rMS-RPBEl gives ScWV4 [F-43m] a mean atomic volume of 15 Å^3/atom.
DFT-PBEsol predicts that Pb4Se5Sr [Immm, orthorhombic] (remark: doubtful) has a static k value of 79.
WC predicts that CaMgPd2Si2 [P-3m1, trigonal] has an electronic DOS in a window of about ±0.2 eV centered on the Fermi energy of 0.412 states/eV per atom.
rev-vdW-DF2 predicts that CaHgI2 [R-3m, rhombohedral] has a formation energy from the elements of -1.5 eV atom⁻¹.